{"formula": "monoclinic Hf2CuGe2(010)", "sg": "C2/m, #12", "case": "7.6 Å film", "xc": "GGA-PBEsol", "mean density of states in a window of roughly ±0.2 eV centred on E_F [states/eV per atom]": 0.735}
{"formula": "hexagonal CeGa2(11-20)", "sg": "P6/mmm, #191", "case": "6.3 Å film", "xc": "BLYP+SOC", "remark": "doubtful: it includes the strain energy of another functional's geometry", "specific surface energy [J/m2]": 0.75}
{"formula": "tetragonal Ta2W3(110)", "sg": "P4/mmm, #123", "case": "9.0 Å film", "xc": "HSE", "electron work function [eV]": 4.82}
{"formula": "tetragonal U2Ir2In", "sg": "P4/mbm, #127", "xc": "PET-OMat-S (machine-learned potential)", "enthalpy of formation [eV per atom]": -0.47}